Calculations on manganese(II) telluride [P4/nmm] with r2SCAN+rVV10 yield a largest atom-resolved magnetic moment of 4.19 μ_B, a saturation magnetization of 0.00 T and an energy advantage of parallel spin alignment over the best alternative arrangement of -340 meV per magnetic atom. Experiment gives MnTe (NiAs type, P63/mmc) an ordered moment of 5 μB (for Mn).

Calculations on RbKBr2 [R-3m] with r2SCAN+rVV10 yield a calculated density of 3.15 g/cc, an energy relative to competing phases of 4 meV atom⁻¹ and a cohesive energy E_c of 3.16 eV atom⁻¹.

With DFT-HSE06, we obtain for Ca2Zr3O8 [R-3m] a V/N of 14 Å³ per atom.

With DFT-PBE, we obtain for ScNiZn [Pnma] a magnetic moment per atom of 0.0 Bohr magnetons per atom.